transition-state theory on r2SCAN+rVV10 gives the reaction [CH3O3S]* + MoO2Cl2 → Cl* + [CH3O3S]MoO2Cl at a full inhibitor layer of methanesulfonic acid (bound by MeSO3H + OH* → CH3SO3* + H2O; 3.4 per nm²) on amorphous SiO2 with 4.1 OH per nm² (1.45 nm² cell, gas at 10 Pa) (remark: not checked against measurements; an unconfirmed saddle; one patch of a glass that a learned potential made; the slab has a lower form; with estimated vibrations) a Arrhenius activation energy of the reaction from the adsorbed state (400 °C) of 1.58 eV, a log10 of the prefactor of the reaction from the adsorbed state in s⁻¹ (400 °C) of 12.4, a log10 of the rate constant of the reaction from the adsorbed state in s⁻¹ (400 °C) of 0.5, a log10 of the reverse rate constant in s⁻¹ (400 °C) of 5.5 and a log10 of the reaction probability per collision (400 °C) of -12.2.

transition-state theory on optB88-vdW//r2SCAN+rVV10 gives the reaction N-H* + HfCp(NMe2)3 → N-Hf(C5H5)(NMe2)2* + HNMe2 (HfCp(NMe2)3 = (cyclopentadienyl)tris(dimethylamido)hafnium) at a full inhibitor layer of trichloro(propyl)silane (bound by Si(nPr)Cl3 + H* → SiC3H7Cl2* + HCl; 2.6 per nm²) on a-Si3N4 slab terminated by NH2 (4.3 nm⁻²) and NH (4.3 nm⁻²) (1.16 nm² supercell, gas pressure 10 Pa) (remark: not checked against measurements; from a constrained structure, not a true saddle; its edge-sharing tetrahedra may be unusually reactive; one patch of a glass that a learned potential made; the slab has a lower form; with estimated vibrations) a Arrhenius activation energy of the reaction from the adsorbed state (250 °C) of 3.49 eV, a log10 of the rate constant of the reaction from the adsorbed state in s⁻¹ (250 °C) of -22.6 and a log10 of the reaction probability per collision (250 °C) of -32.4.

transition-state theory on optB88-vdW//r2SCAN+rVV10 gives the reaction Hf(NEtMe)4 → C12H31HfN4* + H* (by C-H scission; Hf(NEtMe)4 = tetrakis(ethylmethylamido)hafnium) at a full inhibitor layer of trimethoxy(propyl)silane (bound by Si(nPr)(OMe)3 → SiC6H15O3* + ½ H2; 1.9 per nm²), less one molecule per cell, on bare Ru(0001) surface (1.57 nm² supercell, gas pressure 10 Pa) (remark: not checked against measurements; with estimated vibrations) a Arrhenius activation energy of the reaction from the adsorbed state (250 °C) of 1.10 eV, a log10 of the rate constant of the reaction from the adsorbed state in s⁻¹ (250 °C) of 2.5, a log10 of the reverse rate constant in s⁻¹ (250 °C) of 5.1 and a log10 of the reaction probability per collision (250 °C) of -2.9.

transition-state theory on r2SCAN+rVV10 predicts that the reaction MoCl5 → MoCl4* + Cl* at a full inhibitor layer of butanethiol (bound by BuSH → C4H9* + S* + ½ H2; 2.7 per nm²) on bare W(110) (1.48 nm² cell, gas at 10 Pa) (remark: not checked against measurements; the inhibitors move aside, over an unknown barrier; with estimated vibrations) has a Arrhenius activation energy of the reaction from the adsorbed state (400 °C) of 0.44 eV, a log10 of the prefactor of the reaction from the adsorbed state in s⁻¹ (400 °C) of 13.2, a log10 of the rate constant of the reaction from the adsorbed state in s⁻¹ (400 °C) of 9.9, a log10 of the reverse rate constant in s⁻¹ (400 °C) of 9.1 and a log10 of the forward rate per site in s⁻¹, ignoring the reverse reaction (400 °C) of 4.1.

transition-state theory on ωB97M-V//r2SCAN+rVV10 gives the reaction CHO2* + H2 → HCOOH + H* at a full inhibitor layer of HCOOH (bound by HCOOH + OH* → CHO2* + H2O; 4.5 per nm²) on OH-terminated amorphous Al2O3 (7.2 OH nm⁻²) (1.11 nm² supercell, gas pressure 10 Pa) (remark: r2SCAN+rVV10 missed its lab check on layers' densities and losses; one patch of a glass that a learned potential made; the slab has a lower form) a Arrhenius activation energy of the reaction from the adsorbed state (250 °C) of 1.64 eV, a log10 of the rate constant of the reaction from the adsorbed state in s⁻¹ (250 °C) of -4.8, a log10 of the reverse rate constant in s⁻¹ (250 °C) of 10.4, a Arrhenius activation energy of desorption of the gaseous product (250 °C) of 0.85 eV, a log10 of the rate constant of desorption of the gaseous product in s⁻¹ (250 °C) of 8.9 and a log10 of the reaction probability per collision (250 °C) of -19.2.